Simulation summary

HSE06@PBE run on Li2BiNbO6 (R-3), at 4 GPa finished: calculated band gap = 2.93 eV
r²SCAN run on SrPbZr2O6 (P4/mmm) finished: formation energy = -3.15 eV per atom
PBE run on IrRh2 (#164), (0001)-plane biaxial strain: -2.4%, cell clamped out of plane finished: mean distance to the nearest neighbour = 2.654 Å, shortest distance from Ir to its first shell of neighbours = 2.654 Å, longest distance from Ir to its first shell of neighbours = 2.697 Å
r²SCAN run on SnZrO3 (P4mm) finished: formation energy = -2.59 eV per atom
SCAN run on BaSr2Ta3O9 (#123) finished: calculated band gap = 0.00 eV
PBEsol run on ScCrH2 (#47) finished: net magnetic moment = 0.54 μB per atom
PBEsol run on Hf2AuCuSi4 (P-4m2), +1.6% biaxial strain in the (110) plane, other dimensions held finished: density of states within about 0.2 eV of the Fermi level = 0.395 states/eV per atom, mean in-plane stress, positive in tension = 5.113 GPa
PBE run on Nb3B4 (#71), (001)-plane biaxial strain: -3%, cell clamped out of plane finished: mean distance to the nearest neighbour = 2.038 Å, shortest distance from Nb to its first shell of neighbours = 2.341 Å, longest distance from Nb to its first shell of neighbours = 2.585 Å
PBE run on CsAgF2 (#123) finished: mean electron effective mass = 0.46 electron masses
r2SCAN+D3(BJ) run on ordered Cd0.25Zn0.75Te (#215) finished: shear modulus (Hill average) = 21.43 GPa, Young's modulus (Hill average) = 56.16 GPa, elastic constant C11 = 67.65 GPa, elastic constant C12 = 40.26 GPa, elastic constant C44 = 28.93 GPa
PBE run on TiSnS4, sheet finished: lattice constant a = 3.559 Å, lattice constant b = 6.299 Å, mean distance to the nearest neighbour = 2.485 Å, height between the outermost atoms = 2.899 Å, shortest distance from S to its first shell of neighbours = 2.453 Å, longest distance from S to its first shell of neighbours = 2.628 Å
PET-OMat-S (machine-learned potential) run on CoPt2Fe (R-3m) finished: shear modulus (Hill average) = 91.41 GPa, Young's modulus (Hill average) = 234.8 GPa, elastic constant C11 = 328.7 GPa, elastic constant C12 = 119.4 GPa, elastic constant C13 = 100.3 GPa, elastic constant C33 = 334.2 GPa
PET-MAD-S 1.6 (machine-learned potential) run on LiBF4 (#215) finished: bulk modulus = 44 GPa
GFN1-xTB (tight binding) run on Pb4SSeTe2 (C2/m), -0.75% uniaxial strain along [100] finished: volume = 27.0 Å³ per atom
PBE run on Cr5Te8 (#12), (001) plane strained biaxially by +2% finished: density of states within about 0.4 eV of the Fermi level = 0.338 states/eV per atom, spin polarisation near the Fermi level = 20.06 %, largest spin moment on one atom = 3.337 μB
PBE+U run on MnSeO4 (#63), spins antiparallel between neighbouring (001) planes finished: net magnetic moment = 0.00 μB per atom
r²SCAN run on Zn3V2O8 (Cmce), +1.6% biaxial strain in the (100) plane finished: hole mass (harmonic mean over directions) = 1.531 m_e, energy relative to the unstrained cell = 3.754 meV/atom, mean in-plane stress, positive in tension = 3.612 GPa
PET-OMAD-S (machine-learned potential) run on Sn2CSe6 (#21), at 4.5 GPa finished: volume = 28.7 Å³ per atom
rev-vdW-DF2 run on GeSSe (P3m1) finished: lowest optical phonon at the zone centre (negative if imaginary) = 133.7 cm⁻¹
TPSS run on CoSi (#194) (remark: doubtful: it includes the strain energy of another functional's geometry) finished: energy relative to the P213 structure = 316.0 meV/atom
MACE-MPA-0 (machine-learned potential) run on IrCoAl2 (#225), ε_[111] = -1%, uniaxial finished: volume = 12.8 Å³ per atom
vdW-DF-C09 run on MnRh2Lu (Fm-3m) finished: net magnetic moment = 1.09 μB per atom
PBE run on CdZnNbVO7 (#1) finished: mean electron effective mass = 1.83 electron masses
PET-OMAD-S (machine-learned potential) run on Zr3AlC2 MAX phase finished: volume = 15.6 Å³ per atom